{"compound": "kesterite-type CZGeSe", "method": "SG4", "formation energy from the elements [eV/atom]": -0.32}
{"compound": "TiCoGe", "space_group": "P-62m, #189", "method": "PET-OMat-S (machine-learned potential)", "formation energy from the elements [eV/atom]": -0.60}
{"compound": "Sc2CuInO5", "space_group": "P3m1, #156", "method": "LAK", "remark": "doubtful: it includes the strain energy of another functional's geometry", "formation energy from the elements [eV/atom]": -2.53}
{"compound": "C10H12As2O4", "space_group": "P-1", "method": "r2SCAN+D3(BJ)", "formation energy from the elements [eV/atom]": -0.25}